Computed values

LAK ΔSCF on r²SCAN geometries run on amorphous oxide with a metal composition of In:Ga:Zn = 2:1:3, O atom (of a hydroxyl; neighbours Zn at 2.01 Å (which has 4 O), Ga at 2.19 Å (5 O), In at 2.21 Å (6 O); H at 0.980 Å; 0.98 Å from the defect) at interstitial H (charge +1; as a hydroxyl; nearest metals Zn at 2.3 Å, In at 2.3 Å, Zn at 2.4 Å, Ga at 2.7 Å and Zn at 3.0 Å) (remark: a learned potential made the glass; without the cell's charged background, about 0.2 eV higher per unit of positive charge) finished: XPS chemical shift ΔEb of the O 1s level relative to its mean in the defect-free film = 1.80 eV
HSE06 on r²SCAN+rVV10 geometries run on freestanding (101)-oriented ZrO2 thin film 8 cation layers thick, cut from the ferroelectric orthorhombic Pca2_1 phase, biaxially strained by -1.5%, bare surfaces, polar axis [001], surface polarity assigned as cut (remark: not checked against measurements; the film left that phase as it relaxed, and what it became depends on the search; the k-mesh can miss a band edge) finished: surface ionization energy at the positive end of the polarization = 6.85 eV, ionization energy of the negative polar surface = 6.84 eV, electron affinity (positive polarization face) = 1.93 eV, EA (negative polar face) = 1.92 eV, computed E_gap (counting any surface states) = 4.92 eV
HSE06 hybrid DFT run on Mg/Zr co-substituted wurtzite Al0.75Sc0.25N with cation-site fractions of 4.17% Mg and 4.17% Zr, fully relaxed, single Al32Sc12Zr2Mg2N48 SQS, single domain (remark: not checked against measurements) finished: 33 component of the piezoelectric stress tensor e = 2.43 C m⁻², 31 component of the piezoelectric stress tensor e = -0.71 C m⁻², 15 component of the piezoelectric stress tensor e = -0.28 C m⁻², substrate-clamped piezoelectric coefficient (e31,f) = -2.14 C m⁻²
HISS run on V_O near the a-Al2O3/a-SiO2 interface, 0.5 Å into the amorphous SiO2 from interface 1, total charge +1, reaction: H in the O vacancy → the vacancy + H on a nearby anion (remark: one path at one site in one model; more than one step, with one saddle converged; the products have a lower arrangement; not checked against measurements) finished: activation energy of the reverse reaction = 0.47 eV
r²SCAN+rVV10 run on clean Cu(111), C atom (in C3H9Si; bonded to 3 H and Si; one of 3 alike) of the adsorbed product of the step SiMe3(NMe2) → SiMe3* + NMe2*, coverage = 1.14/nm2 (remark: the product may have lower forms) finished: shortest C-H bond distance = 1.09 Å, longest C-H bond distance = 1.10 Å, bond length d(C-Si) = 1.89 Å, z − z(top heavy atom of the adsorbate-free surface) = 3.0 Å
rev-vdW-DF2 run on the reaction NiCl* → Ni* + Cl* on Al/Ni-terminated NiAl(110) precovered with 6.4 CH per nm², 0.94 nm² cell (remark: this method missed its lab check on clean surfaces' barriers; the layer has a lower arrangement that the search missed; counts from the reactant's rearranged layer) finished: difference in gas-referenced transition-state energy between the covered and clean surfaces (covered − clean) = -0.27 eV
ωB97M-V//PBE0-D3(BJ) run on gas-phase reaction Y(acac)3 + H2O → Y(OH)(acac)2 + Hacac, acac: acetylacetonato (remark: not checked against measurements) finished: ΔH_298K for the reaction = 93.3 kJ mol⁻¹, reaction free energy at 298 K and 1 bar = 77 kJ mol⁻¹, reaction free energy at 500 K and 1 bar = 65 kJ mol⁻¹, reaction free energy at 700 K and 1 bar = 52 kJ mol⁻¹
optB88-vdW//rev-vdW-DF2 run on the reaction Al(CH3)2Cl* → Al(CH3)2* + Cl* on Al-terminated Al3Ti(110) (remark: the same calculation in rev-vdW-DF2 missed its lab check; only an estimate, as no saddle converged; the top lies below the separated reactants or products) finished: apparent activation barrier, referenced to the gas-phase reactant = -1.06 eV
HSE06 hybrid DFT run on 4H-silicon carbide, tantalum interstitial (Ta(i)), lowest formation energy configuration for each q (remark: not checked against measurements) finished: (+3/+2) charge transition level above the VBM at -1.5% hydrostatic volume change = 1.082 eV, (+3/+2) charge transition level above the VBM at +1.5% hydrostatic volume change = 1.084 eV, (+3/+2) charge transition level above the VBM at -2% biaxial strain in the (001) plane = 1.028 eV, (+3/+2) charge transition level above the VBM at +2% biaxial strain in the (001) plane = 0.922 eV, thermodynamic transition level (+3/+2) relative to the valence band maximum, uniaxial stress along [100] giving -1% strain, energetically preferred orientation = 1.022 eV, thermodynamic transition level (+3/+2) relative to the valence band maximum, uniaxial stress along [100] giving +1% strain, energetically preferred orientation = 1.040 eV
B3LYP-D4/C-PCM run on second transition state in the aqueous cleavage of the Si-Si bond of Si(BH3⁻)(SiH3)(OH)-SiH3 (a cluster model of silicon with boron) by OH⁻, 3 further explicit waters, etchant at 1 mol/L, associative path; at this point: Si-Si breaks (remark: continuum solvation is poor at so high a charge) finished: distance between the central Si and the leaving Si = 3.043 Å, imaginary frequency magnitude = 69 cm-1
r²SCAN with a full core hole run on amorphous oxide with a metal composition of In:Ga:Zn = 2:1:1, O atom (neighbours Ga at 1.89 Å (which has 4 O), In at 2.11 Å (6 O), Zn at 2.14 Å (4 O), In at 2.25 Å (6 O); 3.95 Å from the defect) at an O vacancy (charge +2; the missing O was bonded to 2 In, 1 Ga and 1 Zn; nearest metals Zn at 2.2 Å, Ga at 2.4 Å, In at 2.4 Å, In at 2.6 Å and Zn at 3.5 Å), broadened by 1 eV, energy scale aligned to the experimental peak of ZnO (remark: such values missed their lab check; a learned potential made the glass) finished: oxygen K-edge XAS onset (0.25 Mb cross-section threshold) = 532.07 eV, E_centroid (O K-edge XAS, 528–548 eV) = 538.41 eV, energy of the 1st of 4 peaks in the oxygen K-edge X-ray absorption spectrum = 533.9 eV, O K-edge NEXAFS peak energy (2nd peak out of 4) = 535.6 eV, hν at O K-edge XAS peak 3 of 4 = 537.8 eV, 4th peak energy in O K-XANES (of 4 peaks) = 542.4 eV
PW6B95-D3(BJ)//ωB97X-D3(BJ) run on the gas-phase reaction Si(OCH3)3(CH2CH2CH3) + Si(O)(OSiH3)3 → Si(OCH3)3(CH2CH2CH2) + Si(OH)(OSiH3)3, second reactant: a molecular model of a non-bridging oxygen, which is an Si-O radical; surface modeled: silica (remark: not checked against measurements) finished: enthalpy barrier at 298 K with respect to the free reactants on the doublet potential energy surface = -37.7 kJ mol⁻¹
r²SCAN+rVV10 run on vacancy-compensated Sc-doped Pca2₁ HfO2, Sc on 6.25% of cation sites and vacancies on 1.56% of O sites, film orientation (111), biaxial strain -3%, alloy model: one Hf30Sc2O63 SQS, domain state: single, tensor axes: 1 = long axis, 3 = P direction from the fluorite reference (remark: not checked against measurements) finished: stiffness coefficient C11 = 457 GPa, stiffness coefficient C22 = 427 GPa, stiffness coefficient C33 = 414 GPa, stiffness coefficient C23 = 150 GPa, stiffness coefficient C13 = 156 GPa, stiffness coefficient C12 = 200 GPa
r2SCAN meta-GGA run on amorphous oxide with a metal composition of In:Ga:Zn = 2:3:1, O atom (bonded to 1 In, 1 Ga and 1 Zn; 2.84 Å from the defect) at interstitial H (charge -1; as H on metal; nearest metals Zn at 1.6 Å, Ga at 1.9 Å, Zn at 2.3 Å, Ga at 2.8 Å and Ga at 3.0 Å) (remark: such values missed their lab check; a learned potential made the glass; usually not the lowest form at this charge) finished: oxygen-17 quadrupolar coupling C_Q = 4.19 MHz, asymmetry parameter of the nuclear quadrupole interaction = 0.57
r²SCAN-D4//ωB97X-D3(BJ) run on the gas-phase dissociative electron attachment e⁻ + MoO2(NH2) → MoO(NH2)⁻ + O (remark: not checked against measurements) finished: Eth (thermochemical, 0 K) = 6.13 eV
r²SCAN ΔSCF run on amorphous InGaZnO4 quenched at 270 K/ps, O atom (neighbours Ga at 1.96 Å (which has 4 O), Zn at 2.04 Å (4 O), Zn at 2.05 Å (4 O), In at 2.12 Å (5 O); 2.32 Å from the defect) at an O vacancy (charge +2; the missing O was bonded to 2 In and 1 Zn; nearest metals Zn at 2.0 Å, In at 2.5 Å, In at 2.6 Å, Zn at 2.8 Å and Zn at 3.0 Å) (remark: not checked against measurements; a learned potential made the glass; includes a lasting rearrangement of the glass; without the cell's charged background, about 0.2 eV higher per unit of positive charge) finished: XPS chemical shift ΔEb of the O 1s level relative to its mean in the defect-free film = 0.77 eV
rev-vdW-DF2 run on RuHCl3 on Al-terminated RuAl(100) finished: shortest Ru–Al bond length between adsorbate and surface = 2.52 Å, shortest Cl–Al bond length between adsorbate and surface = 2.27 Å, shortest H–Al bond length between adsorbate and surface = 1.83 Å, maximum Ru-Cl bond length within the adsorbate = 2.50 Å, ruthenium–hydrogen bond length in the adsorbate = 1.65 Å
HSE06 hybrid DFT run on rutile germanium oxide, oxygen-site vacancy (VO), lowest formation energy configuration for each q (remark: not checked against measurements) finished: Ω_rel at q = 0 = 2.2 Å^3, formation energy sensitivity to equibiaxial tensile strain in the (001) plane for the defect with charge 0, ∂E_form/∂ε = -131 meV/%, dE_f/dε (uniaxial stress ∥ [100], tensile ε > 0, q = 0) = -36 meV/%
r2SCAN meta-GGA run on alpha-Al2O3 in R-3c, Ge on Al's site next to a vacancy of O, charge +1 (remark: such values missed their lab check) finished: initial-state O 1s core-level shift (CLS, binding-energy scale) from pristine bulk for one atom in the shell 3.1 Å from the defect center, higher in value of the shell's 2 site classes = 0.82 eV, O 1s XPS binding energy shift from the pristine host (initial-state approximation, one atom 3.2 Å away from the defect center) = 0.77 eV, O 1s XPS binding energy shift from the pristine host (initial-state approximation, one atom 3.4 Å away from the defect center) = 0.49 eV
B2GP-PLYP-D3(BJ)//ωB97X-D3(BJ) run on the gas-phase ion-pair formation e⁻ + FeI(CO)4 → FeI(CO)3⁻ + CO⁺ + e⁻ (remark: not checked against measurements; the double hybrid and the other functionals disagree; a ground state's spin is unsure; spin-contaminated) finished: Eth (thermochemical, 0 K) = 13.32 eV
DFT (PBEsol) run on vacancy-compensated Al-doped Pca2₁ HfO2, Al on 6.25% of cation sites and vacancies on 1.56% of O sites, (111) film biaxially strained by 0%, one Hf30Al2O63 SQS, P reversal in 32 f.u., lowest path found, path unconstrained (remark: not checked against measurements) finished: switching barrier Eb = 40.6 meV per formula unit
PBEsol + defect scattering theory run on Al in Fm-3m, Ti on Al's site finished: dilute-limit defect resistivity per at.% = 5.62 μΩ cm per at.%
r2SCAN meta-GGA run on cubic indium(III) phosphide (InP) in F-43m, Bi substituting for P at the (110) antiphase boundary, with an in-plane translation away from the ideal structure, q = 0 finished: net atomic charge of Bi from Bader analysis, site nearest the fault plane = -0.16 e, d_min(Bi–X) at the site nearest the fault plane, X = any neighboring atom = 2.601 Å, QTAIM charge of Bi at a site remote from the fault = -0.53 e, nearest-neighbor distance of Bi far from the fault = 2.799 Å, V_rel (far from the fault) = 19.8 Å^3
rev-vdW-DF2//r²SCAN+rVV10 run on hydroxylated anatase TiO2(001), with 4.7 terminal OH per nm², etch step *Ti + *OH + HCl(g) + H2O(g) → *Ti-Cl + H2O(g) + H2O(g) (HCl turning OH into H2O, with H2O as the proton's relay), lateral cell area of 1.28 nm² (remark: not checked against measurements; a barrierless path may exist; a higher saddle may lie on the way; the saddle covers only a later part of the step; the saddle covers only part of the step) finished: reverse barrier height referenced to the adsorbed products = 0.38 eV
r2SCAN meta-GGA run on zincblende gallium(III) arsenide in F-43m, aluminum interstitial (Al(i)) (remark: the guest may have taken a host atom's site) finished: dNN(Al–As) at q = +1 = 2.41 Å
harmonic transition-state theory on r²SCAN+rVV10//rev-vdW-DF2 run on cyclo[CCH(O)CHCHCHCH]_ads → cyclo[CCCH(O)CHCHCH]_ads + H_ads at the rhodium (211) surface (remark: the same calculation in rev-vdW-DF2 missed its lab check on barriers; the slab's lower magnetic state isn't used) finished: log10 kf(200 °C) in s⁻¹ = 7.9, log10 kf(300 °C) in s⁻¹ = 8.8, log10 kf(400 °C) in s⁻¹ = 9.5, log10 of the reverse rate constant in s⁻¹ at 300 °C, per site at unit coverages = 6.0
transition-state theory on r²SCAN+rVV10 run on amorphous Si3N4 with 4.3 NH2 and 4.3 NH per nm², reaction N-H* + MoF6 → N-MoF5* + HF at a full inhibitor layer of acetic acid (bound by AcOH + NH2* → C2H3O2* + NH3; 4.3 per nm²), less one molecule per cell,, 1.16 nm² cell, gas at 10 Pa (remark: not checked against measurements; its edge-sharing tetrahedra may be unusually reactive; one patch of a glass that a learned potential made; the slab has a lower form; with estimated vibrations) finished: log10 k_des (k_des in s⁻¹) for the gaseous product at 400 °C = 11.9, log10 of the reaction probability at 400 °C = -6.6
r2SCAN meta-GGA run on a-In-Zn-O (cation ratio In:Zn = 2:1), O atom (bonded to 2 In and 2 Zn; 3.36 Å from the defect) at an O vacancy holding one H (charge +1; as H on metal; the missing O was bonded to 3 In and 1 Zn; nearest metals Zn at 1.8 Å, In at 2.1 Å, In at 2.3 Å, In at 2.6 Å and In at 3.4 Å) (remark: such values missed their lab check; a learned potential made the glass) finished: oxygen-17 quadrupolar coupling C_Q = 2.27 MHz, asymmetry parameter of the nuclear quadrupole interaction = 0.45
r²SCAN+rVV10 run on bixbyite-type In2O3(111) prefluorinated with 3.4 F/nm² in bridge sites, after uptake of 3.4 HF/nm², lateral cell area of 1.78 nm² (remark: a rebuilt layer, which a real surface needn't reach) finished: E_VBM − E_vac of the slab = -7.42 eV, vacuum-aligned CBM energy of the slab = -5.54 eV
r²SCAN-D4/SMD//B3LYP-D4 run on Si-Si bond cleavage in SiH2(OH)-SiH(SiH3)2 (a cluster model of silicon) by HF2⁻ in aqueous solution, explicit solvation by 3 further H2O, 1 mol dm⁻³ etchant, by an associative mechanism (remark: this method missed its lab check) finished: Gibbs free energy barrier at 25 °C (largest rise from the reactants or any preceding minimum) = 45.7 kJ mol⁻¹, lg(k/s⁻¹) per bond from Eyring theory at 25 °C and c(etchant) = 1 mol/L = 4.8
r²SCAN+rVV10 run on one Ni atom on free-standing graphene with a 21.8° tilt boundary of pentagons and heptagons, where it lands, in a periodic sheet of 96 atoms finished: Φ (atom side) = 4.17 eV
rev-vdW-DF2 run on the reaction OH* → H* + O* on Mo(110) precovered with 8.0 O per nm², 1.12 nm² cell (remark: this method missed its lab check on clean surfaces' barriers; the layer rearranges into a higher form than its reference, and a lower one may exist) finished: energy barrier for the surface reaction from the adsorbed initial state = 1.12 eV, reverse barrier referenced to the products adsorbed separately = 1.74 eV, difference in gas-referenced transition-state energy between the covered and clean surfaces (covered − clean) = 0.70 eV